Simulation summary

- AuTlS₂ [P2₁/c]: r²SCAN+rVV10 rigidity modulus 8.5 GPa, Young's modulus of elasticity 23.5 GPa
- IrSeI [Pmmn]: r²SCAN+rVV10 E_form -0.2 eV atom⁻¹
- Pt₃Tl₂O₄ [I4/mmm]: rev-vdW-DF2 net spin moment 0.0 Bohr magnetons per atom
- AgTlF₆ [P1̄]: DFT-r2SCAN net spin moment 0.0 Bohr magnetons per atom
- WLiN₂ [P6₃/mmc], spin-paired calculation: DFT-r2SCAN calculated bandgap energy 0.0 eV
- Co₂EuAs₂ [I4/mmm]: DFT-r2SCAN (remark: the magnetic order is undecided) Fermi-level spin polarization magnitude 27 %, energy change from FM to the most stable non-FM ordering 3 meV per magnetic atom
- AgGaI4 [I-4]: DFT-HSE06 calculated minimum direct band gap 3.34 eV
- magnesium thioaluminate [Pmn2₁]: DFT-r2SCAN E_form -1.4 eV atom⁻¹